Compound  Case  Functional  Remark  Result
InGaZnO4 (R3m) with B on 11.1% of the Zn sites (1.4×10²¹ cm⁻³)  crystal with Ga and Zn in separate layers, periodic array of neutral dopants, at the undoped r2SCAN lattice, site symmetry m, no spin-orbit coupling  r2SCAN meta-GGA  not checked against measurements; another form is close in energy, and other methods may prefer it  dopant-induced VB edge shift (host-core reference) -0.096 eV; fraction of spectral weight preserved at the valence band edge 68 %; atom-projected weight of B at the valence band edge E_V 0.0 %; doping-induced conduction band edge shift (aligned at the host cores) -0.090 eV; CBM spectral weight 97 %; proportion of the CBM wavefunction residing on B 0.7 %
adsorbed Ta(HI)(NH)I4 on ε-TaN(10-11) (N termination)  -  rev-vdW-DF2  some starts fell apart, so it may be short-lived  intramolecular N–H bond length of the adsorbed species 1.07 Å
W(CH3)Br4 adsorbed on W(110)  -  rev-vdW-DF2  this method missed its lab check; some starts fell apart, so it may be short-lived  ΔE_form (ref. W(s), HBr(g), CH4(g), H2(g)) -5.32 eV
bilayer of GaSe-type Ga2SeTe (Se-Ga-Ga-Te from the bottom) on SnSe2 in AbC CbbC stacking  sites lettered from the bottom, anions in capitals, strained to a common lattice  HSE06-D3(BJ) on r²SCAN+rVV10 geometries  not checked against measurements  electrostatic potential offset between vacuum plateaus (top minus bottom) 365.5 mV
gaseous CoCp(CO)(NMe3)  name: carbonyl(cyclopentadienyl)(trimethylamine)cobalt  binary-encounter-Bethe (BEB) theory on Hartree-Fock orbitals with an ωB97M-V threshold  not checked against measurements; a ground state's spin is unsure  total ionisation cross section σ_ion for 50 eV electrons 23.6 Å²; total ionisation cross section σ_ion for 70 eV electrons 25.7 Å²; total ionisation cross section σ_ion for 100 eV electrons 25.7 Å²; total ionisation cross section σ_ion for 200 eV electrons 21.4 Å²; total ionisation cross section σ_ion for 500 eV electrons 13.2 Å²; total ionisation cross section σ_ion for 1000 eV electrons 8.13 Å²
(001)-oriented ferroelectric PbZr0.5Ti0.5O3 film (P4mm) sandwiched between short-circuited nickel-terminated NiAl(001) electrodes  16 cation planes thick, ending in (Zr,Ti)O2 below and PbO above, ordered alloy, CsCl-type NiAl strained to fit the film, abrupt single-domain model, polarized away from the top interface, at the interface that the polarization points toward  r²SCAN+rVV10  not checked against measurements  interfacial separation (outermost film cations to first electrode plane) 1.76 Å; buckling of the interfacial electrode plane 0.00 Å; QTAIM charge per unit area on the closer half of the electrode -0.46 e/nm²; average Bader charge of the film's outermost O atoms -1.25 e; maximum O–cation rumpling at the film's termination (positive for O outward) -0.24 Å
AlP (F-43m) with Be on 1.56% of the Al sites (3.8×10²⁰ cm⁻³)  periodic array of neutral dopants, at the undoped r2SCAN lattice, no spin-orbit coupling  LAK on r²SCAN geometries  not checked against measurements  doped-to-undoped band velocity ratio at the Fermi surface, corrected for supercell band folding 0.96; band-unfolding weight on the Fermi surface 91 %; projection of the band onto Be atoms at the Fermi surface 1.1 %; pre-doping band weight on the replaced atom at E_F 0.3 %
β-Si3N4(0001) with NH2 and NH coverages of 6.0 and 6.0 nm⁻²  band of the twist of NH2 bonded to two Si (mixed with the Mo-N stretch of N bonded to Mo and Si; one mode per cell) at the reacting site after the step N-H* + MoCl5 → N-MoCl4* + HCl, 1.5 nm² cell  rev-vdW-DF2  not checked against measurements; other bonds also changed, which the equation doesn't show; the product may have lower forms  IR intensity per cell with the field normal to the surface 30 km/mol